First-principles data

compound & space group & method & result \\
\hline
rhombohedral zirconium nitride bromide(0001) & R-3m & r²SCAN+rVV10 & VBM depth below vacuum (semi-local functional) 6.27 eV; electron affinity χ from a semilocal functional 4.58 eV \\
hexagonal MnRhAs & P-62m & r2SCAN & ΔEf -0.52 eV/atom \\